Computed values

hafnium(IV) telluride [P-3m1] (lattice fixed to that of PdTe₂) was studied in PBE+D3(BJ), where its mean distance to the nearest neighbour equals 2.758 Å and its mean distance from the Hf site to its 6 nearest neighbours equals 2.758 Å.

Within LDA, phosphorus(III) iodide [R-3] (remark: doubtful: this method may have relaxed the cell to another structure than the given one) is found to have a volume of 32.9 Å³ per atom.